Calculated properties

| Compound | Symmetry | System | Functional | Remark | Result | experiment |
|---|---|---|---|---|---|---|
| SnZrCl6 | #148 | V_{Sn}^{0}, 32-atom simulation cell | TPSSh | - | calculated gap between filled and empty levels 1.423 eV | - |
| Ba4PtO6 | #167 | Ba_{i}^{0}, 44-atom cell, μ_i = μ_i(pure element) | DFT-HSE06 | - | formation energy 3.08 eV | - |
| InBiTe2 | R3m | - | DFT (LDA) | - | electron effective mass 0.22 m_e | - |
| Au3Zn | #187 | (11-20) slab, film 4.4 angstroms in thickness | DFT-HSE06 | doubtful | work function 4.70 eV | - |
| LaPd8Cu4 | #12 | - | DFT-PBEsol | - | density of states within about 0.4 eV of the Fermi level 0.804 states/eV per atom | - |
| Cu3Au-type PtNi3 | - | - | DFT-PBEsol | - | volume 11.7 Å³/atom | - |
| AgCuAl2Te4 | I-42m | (100) surface, 15.2 Å film | DFT-r2SCAN | - | ionization potential 5.28 eV | - |
| MnAlB | #12 | - | DFT-HSE06 | - | calculated smallest direct gap 1.284 eV | - |
| WAs | Pnma | - | DFT-PBEsol | - | volume 16.0 Å³/atom | - |
| Sc3CoAg2 | #65 | - | DFT-r2SCAN | - | lattice constant a 4.634 Å; lattice constant b 13.85 Å; lattice constant c 6.814 Å; density 6.220 g/cm³; mean distance to the nearest neighbour 2.772 Å; mean distance from Co to its 8 nearest neighbours 2.765 Å | - |
| TaTe3 | P21/m | sheet, 2 layers | rVV10 | - | cleavage energy 0.50 J/m2 | - |
| SrCu2AsSb | #129 | (100) slab, film 4.4 angstroms in thickness | HSEsol | - | calculated band gap 0.00 eV | - |
| inverse spinel CuGa2O4 | #74 | Al_{Ga} (4-fold site), substituted fraction x = 1/8 | r2SCAN0 | - | calculated widest gap near the Fermi level 4.518 eV; calculated gap between filled and empty levels 4.518 eV; net spin moment of the cell 4 μB; largest spin moment on one atom 0.803 μB | CuGa2O4 (amorphous): optical gap 3.59 eV (film, as-deposited by RF sputtering, not crystallized, Tauc plot) |
| Ti2TaW3N6 | Pmm2 | neutral Ta-on-W antisite (site 2 of 2), 24-atom cell | DFT-PBEsol | - | density of states within about 0.4 eV of the Fermi level 0.129 states/eV per atom | - |
| Cs2K2CdP2 | R-3m | neutral K-on-Cs antisite, 49-atom cell, from the pure elements | DFT-HSE06 | - | formation energy 0.02 eV | - |
| ScNi2Al2 | P4/nmm | Ta substituting for Sc, 1 in 8 | DFT-r2SCAN | - | density of states within about 0.4 eV of the Fermi level 0.630 states/eV per atom | - |